Calculated properties

We ran DFT (r2SCAN) on K3LiMo2O8 [P-3m1] and found that its nearest-neighbour Mo–O distance is 1.76 Å, its nearest-neighbour Li–O distance is 2.23 Å and its nearest-neighbour K–O distance is 2.54 Å.
When Ba3Mn2O5F2 [No. 139] is calculated with r2SCAN+U, the average volume per atom is 14.8 Å3/atom.
When C10H12I4N2Pb [No. 14] is calculated with r2SCAN+rVV10, the bulk modulus K is 16 GPa.
When YBS3O12 [No. 15] is calculated with DFT (r2SCAN), the me* along b is 8.1 m₀, the effective mass of electrons at an angle of 2° to the normal of the ab plane is 8.8 m₀ and the electron effective mass in a direction tilted 2 degrees from the a axis is 16 m₀.
When La3Pd12Sn [P4/mmm] is calculated with DFT (r2SCAN), the La 5d electron count per atom (filled states) is 2.2, the lanthanum 5d band centre (filled states only, Fermi level at zero) is -2.98 eV, the La 4f electron count per atom (filled states) is 0.3, the lanthanum 4f band centre (filled states only, Fermi level at zero) is -2.48 eV, the Pd 4d electron count per atom (filled states) is 9.3 and the palladium 4d band centre (filled states only, Fermi level at zero) is -2.75 eV.
When MoPtSi [No. 62] is calculated with DFT (r2SCAN), the average Bader charge of Mo is 0.69 e, the average Bader charge of Pt is -1.47 e and the average Bader charge of Si is 0.78 e.
When Sr3YFe2O8 [No. 8] is calculated with r2SCAN+U shifted to the HSE06 gap, the photon energy hν at the 10 per micron onset of direct absorption is 1.47 eV, the direct absorption coefficient at 589 nm is 35 per μm and the η_max of an ideal 0.5 μm thick solar cell (direct transitions only) is 27.0 %.
We ran DFT (r2SCAN) on Rb3LuSb2O6 [No. 164] and found that its Sb 5s electron count per atom (filled states) is 1.3, its barycentre of the filled part of the Sb 5s band referenced to the valence band edge Ev is -6.61 eV, its Sb 5p electron count per atom (filled states) is 1.8, its barycentre of the filled part of the Sb 5p band referenced to the valence band edge Ev is -3.23 eV, its O 2p electron count per atom (filled states) is 5.1 and its barycentre of the filled part of the O 2p band referenced to the valence band edge Ev is -2.21 eV.
We ran DFT (r2SCAN) on BaPd4Bi2 [I4/mcm] and found that its Pd quadrupolar coupling constant CQ (absolute value) is 52.6 MHz, its highest ν_NQR(Pd) is 15.0 MHz, its Vzz(Bi) is 14.7 ×10²¹ V/m², its Bi-site field-gradient asymmetry parameter is 0.99, its Bi quadrupolar coupling constant CQ (absolute value) is 150 MHz and its highest ν_NQR(Bi) is 22.9 MHz.
When ScCo5 [F-43m] is calculated with DFT (r2SCAN), the nearest-neighbour spacing d(Co–Co) is 2.37 Å and the nearest-neighbour Sc–Co distance is 2.78 Å.
We ran DFT (r2SCAN) on U4C2N [No. 166] and found that its imaginary part of the interband dielectric function at 0.5 eV is 43, its imaginary part of the interband dielectric function at 0.75 eV is 39, its imaginary part of the interband dielectric function at 1 eV is 25, its imaginary part of the interband dielectric function at 1.25 eV is 20, its imaginary part of the interband dielectric function at 1.5 eV is 15 and its imaginary part of the interband dielectric function at 2 eV is 17.
When PuRh3B2 [No. 191] is calculated with DFT (r2SCAN), the Pu-projected spin moment magnitude from a calculation with spin-orbit coupling is 4.74 μ_B.
We ran DFT (r2SCAN) on the 237Np Mössbauer resonance in K2Np3O8(SeO3)2 [No. 2] and found that its average isomer shift relative to NpAl2 is -48 mm/s.
We ran r2SCAN+rVV10 on Bi2SbS4Cl [No. 12] and found that its me* along b is 0.13 m₀, its electron effective mass in a direction tilted 4 degrees from the a axis is 0.15 m₀ and its effective mass of electrons at an angle of 4° to the normal of the ab plane is 0.29 m₀.
We ran DFT (r2SCAN) on Sr2Pd12Ga7 [No. 174] and found that its Sr 4d partial density of states at the Fermi level per eV per Sr atom is 0.32, its Pd 4d partial density of states at the Fermi level per eV per Pd atom is 0.20, its Ga 4s partial density of states at the Fermi level per eV per Ga atom is 0.081 and its Ga 4p partial density of states at the Fermi level per eV per Ga atom is 0.38.
When Sr5Ca4 [No. 139] is calculated with DFT (r2SCAN), the ⟨V_Bader⟩(Sr) is 40.7 Å^3 and the ⟨V_Bader⟩(Ca) is 61.7 Å^3.
We ran DFT (r2SCAN) on Mg2ZrCo9 [No. 166] and found that its enthalpy of formation is -0.04 eV/atom.
When LaMg9Ni3 [C2/m] is calculated with DFT (r2SCAN), the average Bader charge of La is 1.02 e, the average Bader charge of Mg is 1.12 e and the average Bader charge of Ni is -3.71 e.
When Zr3PdPtAuZn3 [No. 174] is calculated with DFT (r2SCAN), the Zr 4d electron count per atom (filled states) is 3.2, the zirconium 4d band centre (filled states only, Fermi level at zero) is -2.38 eV, the Pd 4d electron count per atom (filled states) is 9.2, the palladium 4d band centre (filled states only, Fermi level at zero) is -3.93 eV, the Pt 5d electron count per atom (filled states) is 8.9 and the platinum 5d band centre (filled states only, Fermi level at zero) is -4.21 eV.
When CsPaB2O6 [No. 31] is calculated with DFT (r2SCAN), the hole effective mass along b is 0.67 m₀, the c-axis hole mass mh,c is 3.9 m₀ and the hole mass along the a-axis is 14 m₀.
We ran r2SCAN+rVV10 on Hg2AsBr [No. 51] and found that its ⟨V_Bader⟩(Hg) is 28.1 Å^3, its ⟨V_Bader⟩(As) is 27.0 Å^3 and its ⟨V_Bader⟩(Br) is 36.1 Å^3.
When EuNpO4(OH)·H2O [No. 2] is calculated with DFT (r2SCAN), the calculated band-gap energy is 0.00 eV.
When Y2TaPt9 [No. 123] is calculated with DFT (r2SCAN), the modulus of rigidity (G) is 91.4 GPa, the Young's modulus of elasticity is 240 GPa, the Poisson ratio is 0.31, the crystallographic density Dx is 17.6 g/cc, the bulk modulus is 210 GPa and the A^U is 0.30.
We ran DFT (r2SCAN) on Ti6NbZn [No. 123] and found that its intensity reflection coefficient at 450 nm is 48 %, its intensity reflection coefficient at 550 nm is 52 %, its intensity reflection coefficient at 633 nm is 57 % and its intensity reflection coefficient at 650 nm is 58 %.